Formula & System & Theory & Remark & Energy of the crystal that it was cut from relative to the bulk monoclinic (P21/c) phase [meV per cation] \\
\hline
polar o-phase (Pca21) Hf$_{0.5}$Zr$_{0.5}$O$_{2}$ (011) film with 8 layers of metal ions and vacuum on both sides & [001] polar axis, layer-by-layer Hf/Zr ordering, peroxide-type O adsorption on both faces (3 added O per face per 37 Å²) & one-shot HSE06 on r²SCAN+rVV10 orbitals and geometries & not checked against measurements & 66.1 \\